Task: estimate the hybrid DFT (HSE06) result for a substitutional beryllium impurity at the aluminum site complexed with a substitutional hafnium impurity at the aluminum site in wurtzite aluminum nitride (charge -1, spin 1/2, about C1 symmetry, nucleus: Al with 4 N at 1.87 to 1.90 Å, 3.35 Å from the atom with the most spin) (remark: the isotropic part lacks core polarization).
Answer: smallest-magnitude principal value of the ²⁷Al hyperfine tensor 39.1 MHz, intermediate-magnitude principal value of the ²⁷Al hyperfine tensor 39.2 MHz and largest-magnitude principal component of A(²⁷Al) 45.4 MHz